Br6GeZn in R3, atomically thin sheet, 3 layers by PBEsol+D3 (remark: doubtful) → electron affinity (EA) 5.60 eV
cadmium selenide (CdSe), (10-10)-cut slab, about 15 Å thick by RPBE → electron affinity (EA) 4.39 eV
chalcostibite copper antimony disulfide(100) slab, 9.2 Å film by HSE06 → electron affinity (EA) 4.17 eV [experiment: CuSbS2 (Pnma): electron affinity 3.43 eV (XPS)]
6H-zinc sulphide(10-10) slab, 7.6 Å film by PBE+D4 → electron affinity (EA) 4.05 eV [experiment: ZnS (phase not stated): electron affinity 3.9 eV (300 K)]
CPbSiTe in R3m, atomically thin sheet, 2 layers by LDA (remark: doubtful) → electron affinity (EA) 4.04 eV
bismuth oxytelluride (Bi2O2Te) in I4/mmm, (101) face, 3.8 Å film by PBE → electron affinity (EA) 3.90 eV
MgO2Zn(001) slab in I41/amd, 8.5 Å film by PBE0@PBE → electron affinity (EA) 2.43 eV
cubic TiS2 in Fd-3m, (001) surface, 9.6 Å film by PBE → electron affinity (EA) 5.74 eV
trigonal potassium fluorogermanate(10-10) slab, 14.6 Å film by RPBE → electron affinity (EA) 0.78 eV
4H-tin(IV) sulfide, atomically thin sheet, 2 layers by PBE+D3 → electron affinity (EA) 5.45 eV [experiment: SnS2 (P-3m1): electron affinity 4.16 eV (single crystal, 300 K, slight surface contamination, possible band bending, XPS and IPES)]
GeSn(11-20) slab in R-3m, 6.6 Å film, hydrogen-capped by PBEsol → electron affinity (EA) 3.79 eV
AlN2Sc(110) slab in P4/mmm, 10.7 Å film by PBEsol → electron affinity (EA) 2.45 eV
diamond cubic Si in Fd-3m, (001) surface, 8.2 Å film, hydrogen-capped by PBEsol → electron affinity (EA) 3.75 eV
CdHgS4Zn2(11-20) slab in P3m1, 7.9 Å film by PBEsol → electron affinity (EA) 4.20 eV
wurtzite GeSi(11-20) slab in P63mc, 7.9 Å film, hydrogen-capped by PBEsol → electron affinity (EA) 3.15 eV
AsBi4ClTe4 in C2/m, atomically thin sheet, 1 layer by PBE+D3(BJ) → electron affinity (EA) 4.59 eV